Computed values

With PBEsol on HSE06 geometries, we obtain for interstitial H (charge +1; 4.7 Å into the amorphous Si3N4 from the interface at the N face (000-1) of Al0.25Ga0.75N; nearest its centre are H at 0.0 Å, N at 1.0 Å and N at 1.9 Å) in a stack of Si3N4 on the polar faces of Al0.25Ga0.75N (remark: atoms' shifts narrowly missed their lab check; one small model of the interface) a defect-induced N 1s BE shift in the initial-state approximation (one atom, 2.5 Å from the defect center) of -0.19 eV, a mean initial-state Si 2p core-level shift (CLS) in binding energy due to the defect for 2 atoms at 2.6 Å from its centre of 0.70 eV, a defect-induced N 1s BE shift in the initial-state approximation (one atom, 2.8 Å from the defect center) of 2.17 eV, a defect-induced N 1s BE shift in the initial-state approximation (one atom, 3.2 Å from the defect center) of 0.40 eV, a defect-induced Si 2p BE shift in the initial-state approximation (one atom, 3.2 Å from the defect center) of 0.41 eV and a defect-induced N 1s BE shift in the initial-state approximation (one atom, 3.3 Å from the defect center) of 0.46 eV.
With PBEsol on HSE06 geometries, we obtain for an N dangling bond (backed by three Ga) (charge +1; 0.9 Å into the GaN from the interface at the N face (000-1) of GaN; nearest its centre are N at 0.0 Å, O at 1.5 Å and Ga at 1.9 Å) in a stack of HfO2 on GaN(0001) (remark: atoms' shifts narrowly missed their lab check; one small model of the interface; the defect has rebonded away from its first site) a defect-induced N 1s BE shift in the initial-state approximation (one atom, 0.0 Å from the defect center) of 1.75 eV, a defect-induced O 1s BE shift in the initial-state approximation (one atom, 1.5 Å from the defect center) of 1.57 eV, a defect-induced Ga 2p BE shift in the initial-state approximation (one atom, 1.9 Å from the defect center) of 0.08 eV, an initial-state Ga 2p core-level shift (CLS) in binding energy due to the defect for a single atom at 2.0 Å from its centre (lower in value of 2 inequivalent sites there) of 0.21 eV, a defect-induced initial-state Ga 2p binding-energy shift for one atom 2.0 Å from the defect center (higher-valued of 2 site types at that distance) of 0.33 eV and a defect-induced N 1s BE shift in the initial-state approximation (one atom, 3.0 Å from the defect center) of 0.07 eV.
With PBEsol on HSE06 geometries, we obtain for an N vacancy (charge 0; spin moment 1 μB; 4.4 Å into the GaN from the interface; nearest its centre are Ga at 1.9 Å, Ga at 1.9 Å and Ga at 1.9 Å) in a stack of SiO2 on GaN(1-100) (remark: atoms' shifts narrowly missed their lab check; one small model of the interface) a defect-induced initial-state N 1s binding-energy shift for one atom 3.2 Å from the defect center (higher-valued of 2 site types at that distance) of 0.05 eV, a defect-induced Ga 2p BE shift in the initial-state approximation (one atom, 3.2 Å from the defect center) of -0.04 eV and a defect-induced N 1s BE shift in the initial-state approximation (one atom, 3.3 Å from the defect center) of -0.05 eV.
With PBEsol on HSE06 geometries, we obtain for an N dangling bond (backed by two Si) (charge +1; 3.6 Å into the amorphous Si3N4 from the interface at the Ga face (0001) of GaN; nearest its centre are N at 0.0 Å, N at 1.6 Å and Si at 1.7 Å) in a stack of Si3N4 on the polar faces of GaN (remark: atoms' shifts narrowly missed their lab check; one small model of the interface) an initial-state N 1s core-level shift (CLS) in binding energy due to the defect for a single atom at 2.9 Å from its centre (lower in value of 2 inequivalent sites there) of 0.16 eV, a defect-induced initial-state N 1s binding-energy shift for one atom 2.9 Å from the defect center (higher-valued of 2 site types at that distance) of 0.48 eV, a defect-induced Si 2p BE shift in the initial-state approximation (one atom, 3.0 Å from the defect center) of 0.77 eV, a defect-induced N 1s core-level binding energy shift (initial-state approximation, single atom at 3.0 Å from the defect centre, 3rd highest in value of 3 groups there) of 0.33 eV, a defect-induced N 1s core-level binding energy shift (initial-state approximation, single atom at 3.0 Å from the defect centre, 2nd highest in value of 3 groups there) of 0.45 eV and a defect-induced N 1s XPS binding energy shift in the initial-state approximation for the one atom of the highest-valued of 3 types located 3.0 Å from the center of the defect of 0.68 eV.
Calculations on O on N's site (in the electrode's outer plane; nearest its centre are O at 0.0 Å, Ti at 2.1 Å and Ti at 2.1 Å) in a stack of m-ZrO<sub>2</sub>(010) with TiN(001) top and bottom electrodes and 5.5 additional O atoms per nm² with PBEsol on r²SCAN geometries (remark: atoms' shifts narrowly missed their lab check; one small model of the interface) yield an initial-state N 1s core-level shift (CLS) in binding energy due to the defect for a single atom at 3.0 Å from its centre (lower in value of 2 inequivalent sites there) of -0.04 eV, a defect-induced initial-state N 1s binding-energy shift for one atom 3.0 Å from the defect center (higher-valued of 2 site types at that distance) of 0.03 eV, a defect-induced O 1s BE shift in the initial-state approximation (one atom, 3.1 Å from the defect center) of -0.01 eV, an initial-state N 1s core-level shift (CLS) in binding energy due to the defect for a single atom at 3.1 Å from its centre (lower in value of 2 inequivalent sites there) of -0.01 eV and a defect-induced initial-state N 1s binding-energy shift for one atom 3.1 Å from the defect center (higher-valued of 2 site types at that distance) of 0.07 eV.
With PBEsol on HSE06 geometries, we obtain for an N vacancy (charge -1; 3.2 Å into the amorphous Si2N2O from the interface; nearest its centre are Si at 1.0 Å, Si at 1.6 Å and Si at 2.0 Å) in a stack of Si<sub>2</sub>N<sub>2</sub>O/Si(001) interface (remark: atoms' shifts narrowly missed their lab check; one small model of the interface) a defect-induced N 1s BE shift in the initial-state approximation (one atom, 2.6 Å from the defect center) of -0.29 eV, a defect-induced N 1s BE shift in the initial-state approximation (one atom, 2.8 Å from the defect center) of -0.19 eV, a defect-induced O 1s BE shift in the initial-state approximation (one atom, 2.8 Å from the defect center) of -0.23 eV, a defect-induced Si 2p BE shift in the initial-state approximation (one atom, 3.0 Å from the defect center) of -0.44 eV, a defect-induced N 1s BE shift in the initial-state approximation (one atom, 3.0 Å from the defect center) of 0.08 eV and a defect-induced Si 2p BE shift in the initial-state approximation (one atom, 3.2 Å from the defect center) of -0.05 eV.